CsRbLuGaO4 (space group I-4) was studied in r2SCANh, where its theoretical min. direct gap equals 4.64 eV, its density equals 5.65 g cm⁻³ and its energy relative to competing phases equals 55 meV atom⁻¹.
Within r2SCANh, delafossite CuN₂Ta (space group R-3m) is found to have a theoretical min. direct gap of 1.60 eV, a density of 9.17 g cm⁻³ and an energy relative to competing phases of 136 meV atom⁻¹.
Within HSE06 hybrid DFT, AgRb₂Se₄Ta (space group Fddd) is found to have a theoretical min. direct gap of 2.96 eV and a theoretical Eg^SOC of 2.93 eV.
Within r2SCAN+U, Cu₃KO₂ (space group I4₁/acd) is found to have a theoretical min. direct gap of 2.21 eV.
Er₂O₂S (space group P-3m1) was studied in HSE06 hybrid DFT (remark: 4f levels left out), where its theoretical min. direct gap equals 4.29 eV.
Within HSE06 hybrid DFT, alpha'-Sr2SiO4 (space group Pnma) is found to have a theoretical min. direct gap of 6.24 eV.
CdGaGeInN₄ (space group Pc) was studied in r2SCANh, where its theoretical min. direct gap equals 1.79 eV, its theoretical Eg^SOC equals 1.79 eV, its density equals 6.74 g cm⁻³ and its energy relative to competing phases equals 15 meV atom⁻¹.
As₂CsFe₂ (space group I4/mmm) was studied in r2SCAN meta-GGA, where its theoretical min. direct gap equals 0.45 eV.
GeO₂ (space group Pbcn) was studied in HSE06 hybrid DFT, where its theoretical min. direct gap equals 4.13 eV. Measurements on GeO2 (rutile, P42/mnm) find a band gap of 4.6 eV.
Within HSE06 hybrid DFT, AlO₁₉Ta₇ (space group C2/m) is found to have a theoretical min. direct gap of 4.30 eV, a density of 7.35 g cm⁻³ and an energy relative to competing phases of 12 meV atom⁻¹.
Within HSE06 hybrid DFT, Al₄Gd₄O₁₁ (space group Pm) is found to have a theoretical min. direct gap of 2.51 eV and a theoretical Eg^SOC of 2.23 eV.
Within HSE06 hybrid DFT, As₂SiZn (space group I2₁2₁2₁) is found to have a theoretical min. direct gap of 1.72 eV. In experiments on As2SiZn (chalcopyrite, I-42d), the smallest direct gap is 2.13 eV (298 K).